According to r2SCAN meta-GGA, S on O's site in HfSiO4 (I41/amd) has a distance from the S atom to its nearest neighbour, O (charge +4) of 1.63 Å, a displacement of the S atom from the lattice site (charge +4) of 1.07 Å, a distance from the S atom to its nearest neighbour, O (charge +2) of 1.70 Å, a displacement of the S atom from the lattice site (charge +2) of 0.79 Å, a distance from the S atom to its nearest neighbour, Si (charge +1) of 2.06 Å and a displacement of the S atom from the lattice site (charge +1) of 0.14 Å.